As2 Y1 Zr1 (R-3m), (0001) surface plane, terminated by a half layer of Y over As
functional: DFT (r2SCAN)
surface energy σ: 1.72 J m-2

clinoenstatite (magnesium metasilicate), Si-on-Mg antisite defect, site 4e at 0.24 0.01 0.46
functional: hybrid DFT (HSE06)
remark: further charges may be stable
free-to-bound emission linewidth at room temperature (hole capture in charge state +1): 0.99 eV

Ti3P-type Nb<sub>3</sub>Si, (001) surface plane, terminated by Nb over Nb and NbSi
functional: DFT (r2SCAN)
mean in-plane tensile surface stress: 1.9 N/m

Nb2PtSe2S4 (C2/m)
functional: r²SCAN+rVV10
E<sub>exfol</sub>: 22.2 meV/Å²
E<sub>exfol</sub>/atom: 75 meV/atom
single-layer electronic density of states at the Fermi energy: 0.17 per eV per atom
VB–CB overlap (monolayer): 0.53 eV
work function of the layer: 5.45 eV